Crystal & System & Theory & Remark & Result \\
\hline
hydroxyl-terminated hexagonal La$_{2}$O$_{3}$(0001) with a surface OH density of 10.0 nm⁻² & reaction O-H* + O-AlEt2* → (O)2AlEt* + C2H6 (later ligand exchange; following O-H* + AlEt3 → O-AlEt2* + C2H6; the grafted Al is bonded to one O and one OH of the surface), 1.20 nm² surface cell & rev-vdW-DF2//r2SCAN+rVV10 & r2SCAN+rVV10 missed its lab check on barriers; may be largely strain; other bonds change too & activation energy 1.04 eV; E$_{a}$,rev (from adsorbed products) 1.93 eV \\
silicon (100) surface in the 2×1 reconstruction with one chlorine atom at each end of every dimer & etch step Cl2(g) → Cl (on the site's neighbour Si) + Cl (on the site's own Si), with the surface's Si-Si parted (the first reaction of Cl2 near the Si-Si back bond of (*O)(*Si)(*SiCl)SiCl; O inserted in one of its back bonds), 1.18 nm² surface cell & RPBE//r2SCAN+rVV10 & r2SCAN+rVV10 missed its lab check on barriers; another bond may react more easily & reaction barrier measured from the adsorbed initial state 1.05 eV; relative TS energy (separated reactants = 0) 1.18 eV; reverse barrier 1.96 eV; overall energy barrier (largest rise from any state to a later one) 1.18 eV \\